| Formula | System | Functional | Remark | log10(rate on TiN(100) / rate on SiO2) at 150 °C | log10(rate on TiN(100) / rate on SiO2) at 250 °C |
|---|---|---|---|---|---|
| bare TiN(100) vs. amorphous SiO2 (4.1 OH nm⁻²) | initial uptake of trimethylaluminium with no inhibitor, at 10 Pa precursor | transition-state theory on r²SCAN+rVV10 (no better than guessing on published processes) | this method missed its lab check on sticking probabilities; first steps on ideal surfaces, not a film's selectivity; one patch of a glass that a learned potential made; the slab has a lower form; this approach missed its lab check on selectivity; uptake on TiN(100) may be too high | 0.0 | 0.0 |